Calculations on tetragonal Zr4W in I4/m, no. 87 (same cell size and shape as Ta4W) with HSE yield a calculated band gap of 0.0 eV.